{"compound": "Si0.5Ge0.5(100), with OH on each dimer's Si and H on its Ge, on alternate sides of the row", "system": "recoil ejection of GeH from the surface, kick along the outward normal to the group GeH as a whole, which has 1 Ge-Ge and 2 Ge-Si bonds to the surface and whose Ge lies 2.12 Å below the highest atom, 1.22 nm² cell at 0 K, one trajectory after a recoil of 8.166 eV", "method": "r2SCAN molecular dynamics", "change in potential energy ΔU at t = 11.8 fs [eV]": 0.92, "change in potential energy ΔU at t = 23.8 fs [eV]": 2.60, "change in potential energy ΔU at t = 38.8 fs [eV]": 4.22, "change in potential energy ΔU at t = 57.32 fs [eV]": 4.49, "change in potential energy ΔU at t = 82.86 fs [eV]": 5.85, "change in potential energy ΔU at t = 112.17 fs [eV]": 5.76}